{"formula": "Ta7Se2S", "sg": "Cm, monoclinic", "xc": "r2SCAN+rVV10", "average surface energy γ_avg of the Wulff particle [J/m2]": 0.69, "fraction of the Wulff shape covered by the predominant {hkl} family [%]": 74, "equilibrium crystal shape (ECS) flatness": 5.3, "particle elongation (Gibbs–Wulff construction)": 1.22, "sphericity of the equilibrium crystal shape": 0.57, "formation energy E_f of 5 nm NPs [eV atom⁻¹]": -0.337}
{"formula": "Ag", "sg": "Immm, orthorhombic", "xc": "r2SCAN+rVV10", "average surface energy γ_avg of the Wulff particle [J/m2]": 1.03, "fraction of the Wulff shape covered by the predominant {hkl} family [%]": 50, "equilibrium crystal shape (ECS) flatness": 1.03, "particle elongation (Gibbs–Wulff construction)": 1.28, "formation energy E_f of 5 nm NPs [eV atom⁻¹]": 0.219, "measured": "Ag (Fm-3m): mean surface energy 1.14 J/m² (crystal-vapour)"}